Calculated properties

Q: What does r2SCAN+rVV10 give for the etch step *NH + HCl(g) → Cl (on 1 Ga) + *NH-H (HCl splitting its H-Cl bond) on GaN(10-10) with all outermost Ga and N atoms singly capped by F and H respectively (cell area 0.99 nm²) (remark: charges from the smooth valence density)?
A: The Bader charge of the reacting Ga atom at the transition state is 1.76 e, the Bader charge of the reacting N atom at the transition state is -1.57 e, the Bader charge of the reacting Cl atom at the transition state is -0.54 e and the Bader charge of the reacting H atom at the transition state is 0.45 e.